We ran optB88-vdW on triclinic LiAgCdSiSe3Te [P1, #1] and found that its mean electron effective mass is 0.15 electron masses.